First-principles data

Task: estimate the MS1 result for Mg3TiZn8 (space group P3m1).
Answer: density of states within about 0.4 eV of the Fermi energy 0.461 states/eV per atom